Relaxed structures from a DFT study of an O vacancy near the interface of SiO2 on the polar faces of Al0.25Ga0.75N

They can include metastable forms and reference structures, such as a clean host or a free molecule. Learned potentials proposed many of the starting structures, and made any amorphous part.

A reaction's end (Al20Ga59H7N75O72Si33, net moment 1 μB), relaxed in r2SCAN under constraints:
266
Lattice="11.4786 0 0 -0.4415 11.4701 0 0.8757 -0.6175 24.9292" pbc="T T T"
N 2.3 8.835 0.445
N 8.497 7.172 0.482
N 4.619 11.066 0.58
N 9.403 4.153 0.685
N 6.241 4.893 0.743
N 3.296 5.716 0.72
N 0.16 6.444 0.706
N 5.424 7.932 0.682
N 1.034 3.392 0.848
N 10.754 9.563 0.841
N 7.782 10.325 0.839
N 1.878 0.417 0.86
N 10.372 1.131 0.93
N 7.224 1.902 0.865
N 4.134 2.695 0.95
Ga 10.293 7.711 1.231
Ga 4.095 9.3 1.212
Ga 6.789 0.082 1.348
Ga 3.742 0.847 1.31
Ga 11.154 4.697 1.34
Ga 8.031 5.406 1.252
Ga 1.921 7.031 1.269
Ga 7.222 8.512 1.301
Al 1.053 10.065 1.276
Ga 9.012 2.39 1.408
Ga 2.787 3.973 1.426
Al 5.021 6.174 1.375
Al 9.484 10.853 1.435
Al 0.593 1.654 1.458
Ga 5.91 3.169 1.498
N 8.037 5.449 3.242
N 10.277 7.721 3.212
N 4.109 9.226 3.219
N 1.104 9.983 3.197
N 6.776 0.087 3.3
N 3.727 0.853 3.284
N 0.628 1.643 3.322
N 11.172 4.689 3.286
N 5.009 6.218 3.277
N 1.975 7.013 3.257
N 7.162 8.483 3.254
N 9.446 10.793 3.309
N 8.975 2.403 3.352
N 5.911 3.205 3.412
N 2.81 3.996 3.36
Ga 1.951 0.326 3.878
Ga 10.326 1.121 3.932
Ga 4.123 2.652 3.946
Ga 1.033 3.434 3.948
Ga 9.394 4.209 3.926
Al 6.322 4.976 3.921
Al 3.265 5.748 3.909
Ga 0.166 6.481 3.875
Ga 8.517 7.222 3.893
Al 5.427 7.988 3.865
Al 2.385 8.761 3.881
Ga 10.785 9.501 3.863
Ga 7.663 10.272 3.916
Ga 4.575 11.019 3.918
Ga 7.211 1.871 3.968
N 1.942 0.337 5.825
N 6.329 4.971 5.818
N 3.236 5.755 5.813
N 8.527 7.245 5.848
N 5.418 8.025 5.78
N 2.408 8.737 5.81
N 10.779 9.511 5.813
N 10.322 1.109 5.868
N 7.194 1.834 5.905
N 4.117 2.646 5.887
N 0.998 3.441 5.88
N 9.446 4.212 5.874
N 0.19 6.449 5.852
N 7.626 10.307 5.876
N 4.602 11.005 5.887
Al 1.931 6.982 6.424
Al 6.768 0.083 6.488
Ga 3.703 0.837 6.483
Ga 0.621 1.619 6.476
Ga 8.984 2.395 6.458
Ga 5.901 3.184 6.489
Ga 2.784 3.957 6.458
Al 11.187 4.695 6.456
Ga 8.085 5.462 6.518
Ga 5.014 6.245 6.504
Ga 10.308 7.742 6.461
Ga 7.179 8.504 6.499
Al 4.144 9.252 6.455
Ga 1.061 10.028 6.459
Ga 9.435 10.777 6.452
N 11.189 4.663 8.342
N 1.935 6.958 8.328
N 6.763 0.1 8.387
N 3.677 0.879 8.441
N 0.656 1.57 8.421
N 8.981 2.38 8.379
N 5.871 3.22 8.445
N 2.816 3.914 8.395
N 10.283 7.767 8.411
N 4.182 9.226 8.373
N 1.073 10.088 8.427
N 9.444 10.761 8.391
N 8.043 5.44 8.471
N 5.065 6.241 8.502
N 7.138 8.476 8.467
Al 4.122 2.67 8.945
Ga 0.125 6.46 8.946
Ga 2.385 8.755 8.932
Ga 10.314 1.097 8.977
Ga 7.213 1.902 9.029
Ga 1.037 3.385 9.04
Ga 9.422 4.16 9.023
Ga 3.278 5.68 9.037
Ga 7.663 10.276 9.01
Ga 4.564 11.034 9.038
Al 1.962 0.361 9.057
Al 6.328 4.944 9.132
Ga 8.521 7.236 9.108
Ga 10.786 9.532 9.083
Al 5.426 8.002 9.158
N 4.092 2.719 10.782
N 10.305 1.111 10.882
N 9.44 4.094 10.936
N 0.16 6.483 10.87
N 2.366 8.681 10.872
N 7.697 10.282 10.931
N 1.995 0.379 11.01
N 7.26 1.904 10.981
N 0.998 3.298 10.987
N 3.208 5.712 11.026
N 4.533 11.01 11.036
N 6.328 4.921 11.089
N 8.542 7.237 11.051
N 10.835 9.571 11.085
Al 1.881 6.945 11.202
N 5.347 8.068 11.157
Ga 6.797 0.104 11.536
Ga 3.806 0.994 11.511
Ga 11.206 4.665 11.522
Ga 9.439 10.823 11.537
Al 0.553 1.528 11.569
Al 9.025 2.359 11.564
Ga 5.828 3.076 11.58
Ga 1.183 10.043 11.611
Ga 2.753 3.881 11.66
Ga 8.169 5.4 11.664
Ga 10.337 7.733 11.748
Ga 7.224 8.53 11.698
Al 3.944 9.321 11.681
Ga 4.988 6.197 11.797
O 5.086 1.976 13.035
O 11.709 0.928 13.183
H 2.797 3.758 13.177
O 2.626 9.726 13.151
O 6.941 -0.084 13.307
O 9.309 2.114 13.257
O 11.408 5.136 13.26
H 10.543 7.847 13.262
O 8.71 5.259 13.379
O 7.524 8.897 13.471
O 5.035 5.952 13.616
O 9.083 11.02 13.771
Si 10.294 1.062 13.97
Si 7.498 10.39 14.062
Si 10.101 5.231 14.187
O 3.369 7.672 14.543
Si 5.226 2.271 14.644
Si 2.998 9.229 14.716
O 6.411 3.403 14.771
Si 4.187 6.317 14.936
O 4.355 10.06 14.933
O 3.756 2.721 15.152
O 10.171 3.987 15.211
O 3.003 5.232 15.224
O 10.119 6.539 15.182
O 10.641 1.447 15.501
O 5.631 1.019 15.565
O 6.902 10.449 15.581
O 1.173 3.227 15.664
Si 2.702 3.75 15.811
O 7.78 5.561 15.901
O 1.919 9.351 15.921
Si 5.36 10.917 15.865
Si 11.089 2.945 16.002
Si 7.15 4.046 16.073
O 5.085 6.534 16.311
Si 8.965 6.647 16.292
O 8.635 8.24 16.533
O 8.169 2.982 16.74
O 10.991 9.468 16.749
O 5.956 4.236 17.16
Si 1.033 9.18 17.32
O 2.98 3.807 17.381
Si 9.495 9.332 17.387
O 4.86 10.596 17.359
O 10.661 3.07 17.571
H 3.639 8.131 17.607
O 8.674 10.72 17.629
Si 5.616 5.737 17.664
O 9.5 6.168 17.748
Si 9.107 2.956 18.074
O 1.486 10.422 18.311
O 6.945 6.262 18.486
Si 3.101 4.672 18.721
O 4.412 5.635 18.727
O 1.835 5.691 18.82
Si 5.374 -0.391 18.901
Si 8.501 0.033 18.942
O 8.944 1.573 18.868
Si 8.456 5.767 18.927
O 9.832 8.866 18.906
O 6.919 -0.031 19.118
O 4.506 0.976 19.095
O 8.608 4.153 19.064
Si 1.352 7.223 19.144
Si 1.693 -0.377 19.788
O 3.296 3.493 19.812
O 4.448 9.813 19.81
O 2.094 1.186 19.915
O 2.578 7.924 19.954
Si 3.558 1.909 20.055
O 11.584 6.95 20.205
Si 9.944 9.838 20.212
O 11.186 10.863 20.174
O 8.924 6.486 20.291
O 8.646 10.781 20.275
Si 3.269 9.17 20.726
O 2.157 10.336 20.893
Si 10.209 7.139 21.043
O 10.054 8.725 21.358
O 4.319 1.927 21.482
O 5.776 -0.237 22.073
O 3.646 8.652 22.225
Si 5.231 1.183 22.573
O 10.126 6.463 22.553
O 5.354 4.195 23.227
O 1.558 7.314 23.238
O 6.149 8.648 23.158
O 6.441 1.947 23.35
O 11.488 4.273 23.284
O 2.757 4.706 23.342
O 10.195 1.916 23.379
O 8.787 4.113 23.38
O 7.405 6.259 23.385
O 1.543 0.875 23.488
O 4.684 6.615 23.539
Si 2.708 8.377 23.544
Ga 6.015 10.391 23.512
O 8.205 -0.562 23.557
O 8.738 8.326 23.57
O 10.338 10.35 23.614
O 4.121 0.676 23.72
Ga 7.022 3.722 23.722
Ga 1.193 5.574 23.68
Si 8.968 6.739 23.664
O 2.02 9.862 23.674
Si 10.212 3.461 23.796
Si 4.208 5.081 23.847
Si 6.157 7.243 23.832
Ga 11.279 0.593 23.88
Si 2.718 -0.051 24.026
Si 8.865 9.856 23.995
H 11.574 9.037 24.749
H 8.066 1.257 24.768
H 1.938 2.764 24.751
H 5.101 2.118 24.866

A reaction's end (Al20Ga59H7N75O72Si33, net moment 1 μB), relaxed in r2SCAN:
266
Lattice="11.4786 0 0 -0.4415 11.4701 0 0.8757 -0.6175 24.9292" pbc="T T T"
N 2.256 8.831 0.427
N 8.433 7.192 0.512
N 4.588 11.055 0.591
N 9.359 4.154 0.68
N 3.251 5.705 0.73
N 0.111 6.437 0.696
N 5.37 7.926 0.698
N 1.844 0.397 0.843
N 0.995 3.385 0.841
N 6.2 4.888 0.75
N 10.722 9.56 0.83
N 7.749 10.313 0.827
N 10.338 1.123 0.916
N 7.19 1.898 0.865
N 4.095 2.692 0.955
Ga 10.252 7.71 1.226
Ga 4.046 9.295 1.216
Ga 6.761 0.08 1.345
Ga 3.707 0.842 1.301
Ga 11.114 4.691 1.331
Ga 7.988 5.402 1.256
Ga 1.874 7.025 1.255
Ga 7.166 8.519 1.325
Al 1.018 10.054 1.276
Al 0.559 1.644 1.441
Ga 8.979 2.386 1.396
Ga 2.744 3.965 1.432
Al 4.976 6.164 1.383
Al 9.45 10.848 1.426
Ga 5.874 3.162 1.5
N 8.003 5.451 3.242
N 1.939 7.015 3.248
N 10.242 7.724 3.206
N 4.073 9.228 3.219
N 1.071 9.984 3.192
N 6.747 0.091 3.296
N 3.695 0.856 3.276
N 0.598 1.644 3.307
N 8.946 2.407 3.342
N 11.138 4.69 3.279
N 4.974 6.219 3.281
N 7.124 8.49 3.265
N 9.414 10.796 3.299
N 5.88 3.208 3.411
N 2.775 3.998 3.362
Ga 1.92 0.331 3.868
Ga 10.296 1.126 3.919
Ga 4.092 2.656 3.941
Ga 0.998 3.436 3.941
Ga 9.361 4.212 3.921
Al 6.289 4.978 3.921
Al 3.229 5.751 3.904
Ga 0.132 6.483 3.866
Ga 8.485 7.224 3.889
Al 5.39 7.99 3.866
Al 2.35 8.761 3.876
Ga 10.751 9.503 3.855
Ga 7.632 10.28 3.914
Ga 4.544 11.025 3.909
Ga 7.182 1.877 3.962
N 1.915 0.349 5.814
N 6.302 4.981 5.816
N 3.208 5.763 5.807
N 0.161 6.458 5.841
N 8.5 7.252 5.842
N 5.391 8.033 5.776
N 2.38 8.745 5.803
N 10.751 9.519 5.802
N 10.295 1.122 5.854
N 7.168 1.85 5.898
N 4.093 2.659 5.879
N 0.971 3.453 5.873
N 9.417 4.223 5.869
N 7.601 10.319 5.868
N 4.578 11.018 5.876
Al 11.159 4.706 6.448
Al 1.903 6.988 6.413
Al 4.12 9.265 6.44
Ga 1.032 10.04 6.442
Ga 9.41 10.791 6.438
Al 6.745 0.1 6.476
Ga 3.678 0.852 6.468
Ga 0.592 1.632 6.463
Ga 8.958 2.407 6.454
Ga 5.875 3.197 6.489
Ga 2.759 3.966 6.451
Ga 8.055 5.471 6.518
Ga 4.987 6.253 6.5
Ga 10.281 7.749 6.451
Ga 7.155 8.515 6.487
N 11.166 4.681 8.333
N 1.911 6.967 8.314
N 6.752 0.127 8.37
N 3.659 0.903 8.422
N 0.633 1.593 8.406
N 8.96 2.399 8.375
N 5.848 3.243 8.447
N 2.799 3.929 8.389
N 10.261 7.779 8.399
N 7.125 8.495 8.45
N 4.165 9.247 8.353
N 1.05 10.106 8.408
N 9.426 10.783 8.373
N 8.014 5.455 8.474
N 5.045 6.257 8.496
Al 4.104 2.689 8.95
Ga 0.101 6.474 8.94
Ga 2.366 8.767 8.891
Al 1.943 0.385 9.022
Ga 10.294 1.116 8.969
Ga 7.191 1.93 9.03
Ga 1.019 3.407 9.028
Ga 9.4 4.18 9.019
Ga 3.26 5.695 9.029
Ga 7.647 10.298 8.989
Ga 4.553 11.063 9.006
Al 6.301 4.963 9.15
Ga 8.499 7.251 9.103
Al 5.415 8.023 9.132
Ga 10.757 9.547 9.057
N 4.079 2.734 10.793
N 2.356 8.697 10.826
N 10.296 1.138 10.873
N 9.421 4.123 10.93
N 0.141 6.501 10.867
N 7.692 10.311 10.904
N 1.982 0.403 10.969
N 7.242 1.946 10.984
N 0.992 3.329 10.971
N 3.193 5.736 11.017
N 8.526 7.257 11.046
N 4.542 11.053 10.987
N 6.294 4.951 11.128
N 5.351 8.101 11.107
N 10.813 9.588 11.056
Al 1.864 6.967 11.174
Ga 6.796 0.134 11.505
Ga 3.789 1.001 11.494
Al 0.55 1.564 11.539
Ga 11.189 4.682 11.519
Ga 1.166 10.063 11.491
Ga 9.43 10.851 11.536
Al 9.015 2.389 11.559
Ga 5.799 3.093 11.626
Al 3.965 9.355 11.605
Ga 2.741 3.906 11.666
Ga 8.152 5.423 11.677
Ga 10.32 7.753 11.741
Ga 7.215 8.564 11.674
Ga 4.955 6.26 11.799
O 2.842 9.775 13.025
O 5.016 2.04 13.109
O 11.757 1.01 13.168
O 9.34 2.17 13.248
H 2.799 3.797 13.188
O 6.992 0.01 13.276
O 11.394 5.104 13.266
H 10.532 7.865 13.254
O 8.703 5.272 13.39
O 7.54 8.967 13.435
O 4.897 6.285 13.631
O 9.14 11.067 13.669
Si 10.339 1.118 13.939
Si 7.551 10.468 14.005
Si 10.094 5.22 14.2
Si 3.108 9.441 14.62
Si 5.186 2.323 14.724
O 6.388 3.449 14.793
O 3.166 7.848 14.849
O 4.569 10.06 14.851
Si 4.084 6.5 15.009
O 2.987 5.311 15.216
O 10.149 6.535 15.184
O 3.767 2.824 15.345
O 10.141 3.997 15.255
O 10.649 1.458 15.486
O 1.948 10.102 15.534
O 7.05 10.582 15.547
O 5.606 1.04 15.616
O 1.15 3.267 15.705
Si 2.653 3.873 15.894
O 7.795 5.611 15.916
Si 5.484 10.942 15.852
Si 11.066 2.949 16.035
Si 7.13 4.107 16.088
O 5.056 6.667 16.341
Si 9.016 6.667 16.313
O 10.951 9.865 16.438
O 8.765 8.276 16.535
O 8.103 3.009 16.773
Si 1.058 9.73 16.868
O 5.916 4.342 17.143
Si 9.621 9.442 17.289
O 5.052 10.455 17.325
O 2.72 4.128 17.471
O 10.593 3 17.601
O 8.714 10.736 17.643
Si 5.62 5.85 17.658
O 9.517 6.156 17.769
Si 9.035 2.926 18.108
O 1.457 10.752 18.092
H 1.016 6.678 18.226
O 6.97 6.322 18.481
O 4.433 5.732 18.741
O 10.202 8.955 18.737
O 8.793 1.544 18.907
Si 3.354 4.526 18.882
Si 8.457 5.773 18.937
Si 5.085 10.727 18.92
Si 8.573 -0.053 19.007
O 8.578 4.154 19.088
O 4.657 0.586 19.194
O 7.043 -0.399 19.275
O 4.042 3.19 19.418
Si 1.438 6.531 19.623
Si 1.83 -0.307 19.673
O 4.549 9.4 19.711
O 2.275 1.239 19.889
O 2.204 5.115 19.851
Si 3.835 1.716 19.997
O 2.423 7.768 19.973
Si 10.195 9.792 20.143
O 11.382 10.877 20.215
O 8.923 6.498 20.302
O 8.88 10.711 20.263
O 11.613 6.448 20.587
Si 3.274 8.973 20.636
O 2.343 10.292 20.639
Si 10.217 7.005 21.14
O 10.277 8.621 21.243
O 4.404 1.889 21.49
O 5.751 -0.299 22.094
O 3.59 8.551 22.179
Si 5.255 1.133 22.606
O 10.039 6.415 22.655
O 6.081 8.617 23.172
O 5.297 4.129 23.261
O 11.447 4.242 23.276
O 1.492 7.309 23.251
O 6.454 1.897 23.389
O 10.157 1.894 23.386
O 8.733 4.07 23.374
O 2.707 4.684 23.356
O 7.346 6.243 23.423
O 1.523 0.868 23.482
O 4.64 6.57 23.54
O 8.689 8.339 23.509
Si 2.663 8.36 23.514
Ga 5.988 10.354 23.541
O 8.168 -0.564 23.561
O 2.022 9.868 23.597
O 10.308 10.336 23.593
O 4.107 0.671 23.734
Ga 6.982 3.69 23.735
Ga 1.137 5.558 23.66
Si 8.886 6.759 23.718
Si 10.165 3.443 23.79
Ga 11.257 0.579 23.861
Si 4.16 5.042 23.86
Si 6.093 7.219 23.853
Si 2.7 -0.06 24.011
Si 8.833 9.856 23.982
H 1.905 2.767 24.745
H 11.543 9.029 24.737
H 8.023 1.255 24.769
H 5.053 2.123 24.871

A reaction's end (Al20Ga59H7N75O72Si33, net moment 1 μB), relaxed in r2SCAN:
266
Lattice="11.4786 0 0 -0.4415 11.4701 0 0.8757 -0.6175 24.9292" pbc="T T T"
N 2.246 8.836 0.435
N 8.422 7.196 0.519
N 4.578 11.058 0.594
N 9.348 4.157 0.684
N 3.24 5.708 0.733
N 0.1 6.441 0.698
N 5.359 7.929 0.704
N 1.833 0.401 0.848
N 0.984 3.389 0.845
N 6.189 4.891 0.754
N 10.711 9.563 0.835
N 7.738 10.316 0.83
N 10.327 1.126 0.92
N 7.179 1.901 0.869
N 4.084 2.694 0.957
Ga 10.242 7.713 1.231
Ga 4.036 9.298 1.222
Ga 6.75 0.084 1.349
Ga 3.696 0.845 1.306
Ga 11.103 4.695 1.335
Ga 7.977 5.405 1.261
Ga 1.863 7.028 1.26
Ga 7.155 8.523 1.331
Al 1.007 10.059 1.282
Al 0.548 1.648 1.445
Ga 8.969 2.389 1.4
Ga 2.734 3.967 1.435
Al 4.966 6.167 1.387
Al 9.439 10.851 1.43
Ga 5.863 3.165 1.504
N 7.993 5.454 3.247
N 10.232 7.727 3.21
N 4.063 9.231 3.224
N 1.06 9.987 3.196
N 6.736 0.093 3.299
N 3.685 0.859 3.281
N 0.588 1.647 3.311
N 8.936 2.41 3.346
N 11.128 4.693 3.282
N 4.964 6.222 3.285
N 1.929 7.018 3.252
N 7.114 8.493 3.27
N 9.403 10.798 3.303
N 5.869 3.21 3.414
N 2.765 4 3.365
Ga 1.91 0.334 3.873
Ga 10.286 1.129 3.923
Ga 4.082 2.658 3.945
Ga 0.989 3.439 3.944
Ga 9.351 4.215 3.925
Al 6.279 4.98 3.925
Al 3.219 5.753 3.908
Ga 0.122 6.486 3.87
Ga 8.475 7.227 3.894
Al 5.38 7.992 3.87
Al 2.34 8.764 3.88
Ga 10.741 9.506 3.859
Ga 7.622 10.283 3.918
Ga 4.534 11.027 3.913
Ga 7.172 1.88 3.966
N 1.906 0.351 5.818
N 6.292 4.983 5.82
N 3.199 5.765 5.81
N 0.152 6.46 5.845
N 8.491 7.254 5.846
N 5.381 8.035 5.78
N 2.371 8.747 5.807
N 10.741 9.521 5.806
N 10.286 1.124 5.858
N 7.159 1.852 5.902
N 4.083 2.661 5.883
N 0.962 3.455 5.876
N 9.408 4.225 5.873
N 7.591 10.321 5.872
N 4.568 11.021 5.88
Al 1.893 6.99 6.417
Al 4.11 9.267 6.444
Ga 1.023 10.042 6.446
Ga 9.401 10.793 6.442
Al 6.736 0.102 6.48
Ga 3.669 0.854 6.472
Ga 0.583 1.634 6.466
Ga 8.949 2.409 6.457
Ga 5.866 3.198 6.493
Ga 2.75 3.968 6.455
Al 11.15 4.708 6.452
Ga 8.046 5.473 6.522
Ga 4.978 6.255 6.504
Ga 10.271 7.751 6.455
Ga 7.146 8.517 6.491
N 11.157 4.682 8.337
N 1.903 6.968 8.318
N 6.743 0.129 8.374
N 3.65 0.905 8.426
N 0.625 1.594 8.409
N 8.952 2.4 8.378
N 2.791 3.931 8.393
N 10.252 7.78 8.403
N 4.157 9.248 8.356
N 1.041 10.107 8.412
N 9.417 10.785 8.377
N 5.839 3.244 8.451
N 8.006 5.456 8.477
N 5.037 6.258 8.5
N 7.116 8.496 8.454
Ga 0.092 6.475 8.943
Ga 2.358 8.769 8.895
Al 1.935 0.386 9.025
Ga 10.286 1.118 8.972
Ga 7.183 1.931 9.034
Al 4.096 2.69 8.954
Ga 1.011 3.409 9.032
Ga 9.392 4.181 9.023
Ga 3.252 5.697 9.033
Ga 7.638 10.299 8.993
Ga 4.545 11.065 9.01
Ga 8.491 7.253 9.106
Al 5.406 8.024 9.136
Ga 10.749 9.549 9.06
Al 6.293 4.964 9.153
N 4.072 2.735 10.798
N 2.348 8.698 10.829
N 10.288 1.139 10.876
N 9.414 4.123 10.934
N 0.133 6.501 10.87
N 7.684 10.312 10.907
N 1.974 0.403 10.972
N 7.234 1.947 10.988
N 0.984 3.33 10.975
N 3.185 5.737 11.022
N 8.518 7.258 11.049
N 4.535 11.054 10.991
N 6.286 4.952 11.131
N 5.342 8.102 11.11
N 10.805 9.588 11.059
Al 1.856 6.968 11.177
Ga 6.788 0.134 11.509
Ga 3.782 1.001 11.498
Al 0.543 1.565 11.542
Ga 11.182 4.683 11.522
Ga 1.158 10.064 11.494
Ga 9.422 10.852 11.538
Al 9.008 2.389 11.563
Ga 5.792 3.094 11.631
Al 3.957 9.356 11.609
Ga 2.733 3.907 11.67
Ga 8.145 5.424 11.68
Ga 10.312 7.754 11.744
Ga 7.207 8.565 11.677
Ga 4.949 6.261 11.803
O 2.836 9.776 13.028
O 5.011 2.039 13.113
O 11.75 1.009 13.17
H 2.793 3.798 13.192
O 6.985 0.01 13.28
O 9.333 2.169 13.251
O 11.389 5.103 13.269
H 10.524 7.864 13.258
O 8.698 5.272 13.393
O 7.533 8.967 13.438
O 4.897 6.282 13.634
O 9.134 11.067 13.671
Si 10.332 1.117 13.942
Si 7.545 10.468 14.007
Si 10.089 5.22 14.203
Si 3.103 9.441 14.623
Si 5.182 2.32 14.728
O 6.386 3.445 14.797
O 3.167 7.847 14.85
O 4.561 10.063 14.856
Si 4.082 6.497 15.011
O 2.982 5.31 15.212
O 10.146 6.534 15.187
O 3.764 2.823 15.348
O 10.136 3.995 15.257
O 10.643 1.457 15.488
O 1.942 10.092 15.539
O 7.045 10.581 15.55
O 5.602 1.038 15.624
O 1.146 3.263 15.702
Si 2.648 3.872 15.891
O 7.792 5.607 15.921
Si 5.48 10.94 15.857
Si 11.062 2.947 16.035
Si 7.129 4.103 16.092
O 5.051 6.66 16.347
Si 9.013 6.665 16.316
O 10.947 9.859 16.44
O 8.76 8.273 16.537
O 8.101 3.004 16.777
Si 1.047 9.719 16.858
O 5.915 4.337 17.147
H 1.339 8.335 17.25
Si 9.618 9.44 17.288
O 5.054 10.447 17.33
O 2.711 4.133 17.467
O 10.592 2.998 17.602
O 8.712 10.733 17.645
Si 5.617 5.844 17.663
O 9.515 6.154 17.772
Si 9.035 2.921 18.111
O 1.452 10.71 18.093
O 6.968 6.317 18.486
O 4.431 5.723 18.747
O 10.202 8.95 18.735
O 8.796 1.539 18.912
Si 3.35 4.518 18.878
Si 8.457 5.768 18.94
Si 5.089 10.72 18.925
Si 8.575 -0.058 19.011
O 8.577 4.149 19.09
O 4.658 0.577 19.196
O 7.045 -0.401 19.282
O 4.038 3.177 19.404
Si 1.439 6.521 19.645
Si 1.828 -0.324 19.663
O 4.555 9.395 19.721
O 2.272 1.224 19.87
O 2.199 5.09 19.86
Si 3.828 1.707 19.991
O 2.448 7.74 20.016
Si 10.196 9.783 20.142
O 11.381 10.87 20.213
O 8.927 6.492 20.306
O 8.88 10.702 20.265
O 11.618 6.42 20.627
O 2.341 10.282 20.637
Si 3.283 8.973 20.652
Si 10.215 6.996 21.151
O 10.283 8.612 21.241
O 4.387 1.885 21.487
O 5.742 -0.297 22.095
O 3.595 8.572 22.202
Si 5.241 1.134 22.605
O 10.029 6.414 22.668
O 6.08 8.621 23.178
O 5.287 4.134 23.262
O 11.438 4.243 23.282
O 1.489 7.311 23.254
O 6.439 1.9 23.388
O 10.146 1.896 23.39
O 8.721 4.071 23.378
O 2.697 4.687 23.359
O 7.337 6.246 23.43
O 1.512 0.874 23.488
O 4.631 6.574 23.545
O 8.683 8.343 23.512
Si 2.654 8.367 23.525
Ga 5.977 10.358 23.545
O 8.157 -0.56 23.565
O 2.002 9.87 23.607
O 10.298 10.34 23.596
O 4.096 0.67 23.735
Ga 6.971 3.691 23.738
Ga 1.127 5.561 23.662
Si 8.875 6.764 23.727
Si 10.154 3.445 23.794
Ga 11.246 0.582 23.865
Si 4.15 5.046 23.863
Si 6.083 7.222 23.86
Si 2.688 -0.057 24.016
Si 8.822 9.86 23.985
H 1.894 2.77 24.749
H 11.533 9.033 24.742
H 8.013 1.258 24.772
H 5.043 2.124 24.873
